First-principles data

Al2GaO6Sc in R3 / PBE0 (remark: doubtful: it includes the strain energy of another functional's geometry) / excess enthalpy over a mechanical mixture of R3 GaAl3O6 and R3 GaSc3O6: 37.59 meV/atom